Task: estimate the r²SCAN result for AgHg (Pmma).
Answer: B_0 75 GPa

Q: What does r2SCAN+U give for Ba2NiPtO6 (P-3)?
A: The calculated band gap is 1.40 eV.

Task: estimate the r²SCAN result for MoAl2 (Immm).
Answer: enthalpy of formation -0.18 eV per atom

Task: estimate the HSE06 result for K3NaO (Pm-3m).
Answer: calculated band gap 0.07 eV